DFT results

Compound & Symmetry & System & Theory & Result \\
\hline
PbSnSeTe & - & 2D form & DFT (PBE) & mean distance to the nearest neighbour 2.866 Å; height between the outermost atoms 3.043 Å; lattice constant a 4.485 Å; lattice constant b 4.491 Å; mean distance from the Pb site to its 3 nearest neighbours 3.086 Å \\
orthorhombic ordered ScGa0.5Al0.5 & Cmmm, #65 & - & MACE-MPA-0 (machine-learned potential) & volume 19.2 Å³/atom \\